B3LYP-D4/C-PCM run on second transition state in the aqueous cleavage of the Si-C bond of Si(OH)3-CH2SiH3 (a cluster model of SiC or SiCO) by HF2⁻, no further explicit waters, etchant at 1 mol/L, associative path; at this point: Si-C breaks and H transfer finished: Si-C bond distance (bond to the leaving group) = 2.700 angstrom, magnitude of the unstable-mode frequency = 475 cm-1
B3LYP-D4/C-PCM run on intermediate in the aqueous cleavage of the Si-C bond of SiF3-CH3 (a cluster model of a low-k organosilicate) by acid hydrolysis with H3O⁺, 1 further explicit water, etchant at 1 mol/L, associative path; at this point: adduct finished: Si-C bond distance (bond to the leaving group) = 1.838 angstrom, silicon–oxygen distance in the new bond = 2.049 angstrom, angle between the newly bound group and the leaving group at the reaction center = 88 °
ωB97X-D3(BJ) run on gaseous SiMe2(OSiMe3)⁺, singlet, cation of: dimethyl(trimethylsiloxo)silicon finished: center-to-ligand Si-C separation = 1.823 angstrom, center-to-ligand Si-O separation = 1.549 angstrom, C-Si-C angle (at the central atom) = 122 degrees, C-Si-O angle (at the central atom) = 119 degrees
B3LYP-D4/C-PCM run on first transition state in the aqueous cleavage of the Si-C bond of SiF3-CH3 (a cluster model of a low-k organosilicate) by HF, 3 further explicit waters, etchant at 1 mol/L, associative path; at this point: Si-F forms and 2 H transfers finished: Si-C bond distance (bond to the leaving group) = 1.833 angstrom, magnitude of the unstable-mode frequency = 162 cm-1, interatomic distance r(Si-F) for the developing bond = 2.310 angstrom, angle between the forming bond and the leaving-group bond = 81 °
PBE0-D3(BJ) run on gaseous Si(iPr)(OMe)3 finished: r(Si-C) between the central atom and the ligand = 1.861 angstrom, shortest Si-O bond length (center to ligand) = 1.631 angstrom, largest Si-O separation between central Si and a ligand O = 1.643 angstrom, partial charge on the central Si from IAO population analysis = 1.68 e, q(Si) of the central atom from Bader analysis = 3.16 e
B3LYP-D4/C-PCM run on second transition state in the aqueous cleavage of the Si-C bond of Si(OSiH3)3-CH3 (a cluster model of a low-k organosilicate) by OH⁻ with N(CH3)4⁺, 3 further explicit waters, etchant at 1 mol/L, its parts already together, associative path; at this point: Si-C breaks and H transfer finished: Si-C bond distance (bond to the leaving group) = 2.609 angstrom, magnitude of the unstable-mode frequency = 631 cm-1
ωB97X-D3(BJ) run on gaseous SiMe(OMe)3, name: trimethoxy(methyl)silane finished: center-to-ligand Si-C separation = 1.850 angstrom, shortest central atom–ligand distance d(Si–O) = 1.635 angstrom, maximum centre-to-ligand Si–O distance = 1.646 angstrom, smallest C–Si–O bond angle = 107 °, widest C–Si–O angle = 113 °, smallest angle between two Si–O bonds at the same Si atom = 105 °
ωB97X-D3(BJ) run on product complex of the gas-phase reaction HfCpCl3 + Si(CH3)(OSiH3)3 → Hf(CH3)Cl3 + Si(OSiH3)3(cyclo[CHCHCHCHCH]), singlet; second reactant: a molecular model of a methyl; surface modeled: a low-k organosilicate finished: Si-C bond distance (bond that forms during the reaction) = 1.86 angstrom, Mayer bond order for the silicon–carbon bond established in the course of the reaction = 1.01
B3LYP-D4/C-PCM run on second transition state in the aqueous cleavage of the Si-C bond of Si(OH)3-C≡CH (a cluster model of a low-k film, as made or after a plasma) by OH⁻, 3 further explicit waters, etchant at 1 mol/L, associative path; at this point: Si-C breaks and H transfer finished: Si-C bond distance (bond to the leaving group) = 2.584 angstrom, magnitude of the unstable-mode frequency = 181 cm-1
ωB97X-D3(BJ) run on the transition state of the gas-phase protolysis SiH(CH3)3 + CH3OH → SiH(CH3)2(OCH3) + CH4, singlet path finished: Si···C separation in the bond undergoing cleavage = 2.24 angstrom, MBO of the breaking Si–C bond = 0.64, H···O separation in the bond undergoing cleavage = 1.10 angstrom, MBO of the breaking H–O bond = 0.57, Si···O separation in the nascent bond = 1.87 angstrom, MBO of the forming Si–O bond = 0.62
ωB97X-D3(BJ) run on gas-phase proton-transfer reaction Si(CH3)4 + HCl → SiCl(CH3)3 + CH4 finished: length of the reacting Si–C bond in the first reactant = 1.88 angstrom, BO_Mayer(Si–C) of the reacting bond in reactant 1 = 1.12, Si Hirshfeld charge (first reactant) = 0.39 e, bond distance d(H–Cl) (reactant 2, reacting bond) = 1.28 angstrom, Mayer bond order of the reacting H-Cl bond in the second reactant = 0.99
PBE0-D3(BJ) run on gaseous Si(CF3)(OMe)3 finished: r(Si-C) between the central atom and the ligand = 1.930 angstrom, r(Si-O) between the central atom and the ligand = 1.612 angstrom, partial charge on the central Si from IAO population analysis = 1.68 e, q(Si) of the central atom from Bader analysis = 3.19 e
B3LYP-D4/C-PCM run on first transition state in the aqueous cleavage of the Si-C bond of Si(OH)3-CH2SiH3 (a cluster model of SiC or SiCO) by water, 3 further explicit waters, in pure water, associative path; at this point: Si-O forms and 2 H transfers finished: Si-C bond distance (bond to the leaving group) = 1.886 angstrom, magnitude of the unstable-mode frequency = 711 cm-1, interatomic distance r(Si-O) for the developing bond = 1.849 angstrom, angle between the forming bond and the leaving-group bond = 92 °
B3LYP-D4/C-PCM run on the intermediate in the aqueous cleavage of the Si-C bond of SiF3-CH3 (a cluster model of a low-k organosilicate) by water, 3 further explicit waters, in pure water, associative path; at this point: adduct finished: Si-C bond distance (bond to the leaving group) = 1.852 angstrom, silicon–oxygen distance in the new bond = 1.939 angstrom, angle between the newly bound group and the leaving group at the reaction center = 92 °
PBE0-D3(BJ) run on gaseous SiMe4 finished: r(Si-C) between the central atom and the ligand = 1.875 angstrom, partial charge on the central Si from IAO population analysis = 1.20 e, q(Si) of the central atom from Bader analysis = 2.85 e
ωB97X-D3(BJ) run on gas-phase ligand redistribution reaction Si(CH3)3(N(CH3)2) + AlH3 → SiH(CH3)2(N(CH3)2) + AlH2(CH3) finished: length of the reacting Si–C bond in the first reactant = 1.87 angstrom, BO_Mayer(Si–C) of the reacting bond in reactant 1 = 1.13, Si Hirshfeld charge (first reactant) = 0.41 e, bond distance d(Al–H) (reactant 2, reacting bond) = 1.59 angstrom, Mayer bond order of the reacting Al-H bond in the second reactant = 0.95, Hirshfeld charge of the aluminum atom in the second reactant = 0.49 e
B3LYP-D4/C-PCM run on intermediate in the aqueous cleavage of the Si-C bond of Si(OH)3-CH2SiH3 (a cluster model of SiC or SiCO) by OH⁻ with N(CH3)4⁺, 3 further explicit waters, etchant at 1 mol/L, its parts already together, associative path; at this point: adduct finished: Si-C bond distance (bond to the leaving group) = 1.895 angstrom
ωB97X-D3(BJ) run on product complex for the gas-phase ligand-exchange reaction AlH(CH3)2 + SiCl4 → AlH(CH3)Cl + SiCl3CH3, singlet finished: Si-C bond distance (bond that forms during the reaction) = 1.83 angstrom, Mayer bond order for the silicon–carbon bond established in the course of the reaction = 1.21
B3LYP-D4/C-PCM run on intermediate in the aqueous cleavage of the Si-C bond of Si(OH)3-CH2SiH3 (a cluster model of SiC or SiCO) by HF, 1 further explicit water, etchant at 1 mol/L, dissociative path; at this point: with the bond broken and nothing in its place finished: Si-C bond distance (bond to the leaving group) = 3.723 angstrom
ωB97X-D3(BJ) run on the transition state of the gas-phase reaction Hf(CH3O)3Cp + SiH(NH2)3 → HfH(CH3O)3 + Si(NH2)3(cyclo[CHCHCHCHCH]), singlet path; second reactant: a molecular model of a hydride on nitride; surface modeled: silicon nitride (remark: another of the model's groups binds in the highest saddle, which may lie too low) finished: Si···C separation in the nascent bond = 2.10 angstrom, MBO of the forming Si–C bond = 0.70
ωB97X-D3(BJ) run on gaseous SiMe3(NEtMe), name: (ethylmethylamino)trimethylsilane finished: center-to-ligand Si-C separation = 1.878 angstrom, Si-N internuclear distance = 1.733 angstrom, smallest angle between two Si–C bonds at the same Si atom = 108 °, maximum C-Si-C angle = 110 °, smallest C–Si–N bond angle = 109 °, widest C–Si–N angle = 112 °